Q: What does DFT (r2SCAN) give for monoclinic LaScBr4Cl2 [Pm] (+1.5% uniaxial strain along [001], other dimensions held) (remark: doubtful)?
A: The electron effective mass is 1.99 m_e.

Q: What does revPBE give for rhombohedral ordered HTa0.5Nb0.5O3 [R3]?
A: The electron effective mass is 0.60 m_e.

Task: estimate the DFT (r2SCAN) result for monoclinic ordered Ba0.5Sr0.5Hf0.5Ti0.5O3 [Cm] (-2% uniaxial strain along [001]).
Answer: electron effective mass 0.68 m_e

Q: What does DFT (PBE) give for nitratine (NaNO3) (+1.5% biaxial strain in the (11-20) plane, other dimensions held) (remark: doubtful: the differences between the cells may be largely numerical noise or rounding)?
A: The electron effective mass is 2.40 m_e.

Q: What does DFT (LDA) give for orthorhombic ordered Ba0.5Sr0.5ZrO3 [Amm2] (+1% uniaxial strain along [001])?
A: The electron effective mass is 0.51 m_e.

Task: estimate the GLLB-SC result for trigonal ScGe2SbTe5 [P3m1].
Answer: electron effective mass 0.58 m_e

Q: What does DFT (r2SCAN) give for monoclinic AlGaHfMoO8 [Cm] (-2.4% biaxial strain in the (010) plane) (remark: doubtful)?
A: The electron effective mass is 1.47 m_e.

Task: estimate the r²SCAN+D3(BJ) result for hexagonal ordered AlSe0.5S0.5 [P-6m2].
Answer: electron effective mass 0.83 m_e

Task: estimate the DFT (PBEsol) result for orthorhombic GeSi2O6 [C222] (+3% uniaxial strain along [001], other dimensions held).
Answer: electron effective mass 0.53 m_e

Q: What does AM05 give for KBiTiO4 [P4/nmm]?
A: The electron effective mass is 0.82 m_e.

Task: estimate the DFT (r2SCAN) result for orthorhombic ZrS2 [Pca21].
Answer: electron effective mass 1.03 m_e

Task: estimate the DFT (PBEsol) result for rhombohedral ordered AlP0.25As0.25Sb0.5 [R3m] (remark: doubtful).
Answer: electron effective mass 0.16 m_e

Task: estimate the DFT (r2SCAN) result for monoclinic ZrGeSi2O8 [C2/m] (at 4 GPa).
Answer: electron effective mass 1.12 m_e

Task: estimate the DFT (PBE) result for Li2GeO3 [Cmc21] (+0.5% biaxial strain in the (010) plane).
Answer: electron effective mass 0.53 m_e

Q: What does DFT (PBEsol) give for Ba2ScTaO6 [Amm2] (+1% uniaxial strain along [010])?
A: The electron effective mass is 0.80 m_e.

Task: estimate the DFT (PBE) result for GeSn2N4 [Pm].
Answer: electron effective mass 0.14 m_e

Task: estimate the PBE+D3(BJ) result for triclinic MnReS4 [P-1] (-0.75% uniaxial strain along [001]) (remark: doubtful: the result may have an error that comes from the set-up or the analysis).
Answer: electron effective mass 4.70 m_e

Q: What does DFT (PBEsol) give for wurtzite MgTe (+3% uniaxial strain along [1-100])?
A: The electron effective mass is 0.17 m_e.

Q: What does DFT (PBEsol) give for orthorhombic Li3Ag2F5 [Immm] (+0.8% biaxial strain in the (001) plane)?
A: The electron effective mass is 0.89 m_e.

Q: What does DFT (PBE) give for spinel CdIn2O4 [Fd-3m] (+2.4% biaxial strain in the (001) plane, other dimensions held)?
A: The electron effective mass is 0.13 m_e.

Q: What does GFN1-xTB (tight binding) give for monoclinic WSSe [Cm] (-0.8% biaxial strain in the (100) plane) (remark: doubtful)?
A: The electron effective mass is 0.60 m_e.

Q: What does DFT (PBEsol) give for rhombohedral NaNbO3 [R3m] (+2.25% shear strain between [1-100] and [11-20])?
A: The electron effective mass is 0.54 m_e.

Task: estimate the r²SCAN+rVV10 result for K2LiVS4 [Fddd] (+2% biaxial strain in the (001) plane).
Answer: electron effective mass 1.69 m_e

Q: What does DFT (r2SCAN) give for clinopyroxene MgGeO3 [C2/c]?
A: The electron effective mass is 0.37 m_e.